transition-state theory on r2SCAN+rVV10 run on amorphous HfO2 with 6.7×10¹⁴ OH/cm², reaction Hf(NEtMe)4 → HfC12H32N4(H)* (in which the surface's O-H bond parts, with what it took from the surface in brackets; Hf(NEtMe)4 = tetrakis(ethylmethylamido)hafnium) at a full inhibitor layer of bis(dimethylamino)dimethylsilane (bound by SiMe2(NMe2)2 + H* → SiC4H12N* + C2H7N; 1.7 per nm²), surface cell area 1.19 nm², p = 10 Pa (remark: not checked against measurements; a product has no bond to the surface, and might desorb; one patch of a glass that a learned potential made; with estimated vibrations) finished: base-10 logarithm of the reverse rate coefficient in s⁻¹ at 250 °C = 11.8
transition-state theory on r2SCAN+rVV10 run on methylated a-SiO2 representing SiOCH, with surface densities of 2.8 nm⁻² for Si-CH3 and 1.4 nm⁻² for OH, Si(NCO)4 adsorbed on a full inhibitor layer of (dimethylamino)trimethylsilane (bound by SiMe3(NMe2) + H* → SiC3H9* + C2H7N; 0.7 per nm²), slab cell with a surface area of 1.45 nm² (remark: not checked against measurements; one patch of a glass that a learned potential made; the slab may have a lower form; with estimated vibrations) finished: activation energy for molecular desorption from the Arrhenius equation at 250 °C = 0.66 eV, log10 of the attempt frequency for molecular desorption in s⁻¹ at 250 °C = 17.8, log10 of the rate coefficient for molecular desorption in s⁻¹ at 150 °C = 9.9, log10 of the rate coefficient for molecular desorption in s⁻¹ at 250 °C = 11.4, log10 of the rate coefficient for molecular desorption in s⁻¹ at 350 °C = 12.4
transition-state theory on optB88-vdW//r2SCAN+rVV10 run on bare Ru(0001) slab, reaction Ru(tmm)(CO)3 → C7H5O3Ru* + H* (by C-H scission; Ru(tmm)(CO)3 = tricarbonyl(trimethylenemethane)ruthenium) at a full inhibitor layer of FC6H4NH2 (bound by FC6H4NH2 → C6H5NF* + ½ H2; 2.5 per nm²), surface cell area 1.57 nm², p = 10 Pa (remark: not checked against measurements; from a constrained structure, not a true saddle; the top may be a constrained point on the way into the layer; with estimated vibrations) finished: log10(k/s⁻¹) from the adsorbed state at 250 °C = -3.5, base-10 logarithm of the reverse rate coefficient in s⁻¹ at 250 °C = 6.1, base-10 logarithm of the reactive sticking coefficient, 250 °C = -14.5
ωB97M-V//r2SCAN+rVV10 run on H-passivated Si(110) with a single H bonded to every outermost Si atom, reaction Si-H* + Ru(tmm)(CO)3 → Si-Ru(CO)3(tmm·H)* (Ru(tmm)(CO)3 = tricarbonyl(trimethylenemethane)ruthenium), slab cell with a surface area of 1.25 nm² (remark: r2SCAN+rVV10 missed its lab check on barriers; from a constrained structure, not a true saddle) finished: reaction barrier from the adsorbed state = 2.09 eV, ΔE‡ relative to the separated reactants = 1.65 eV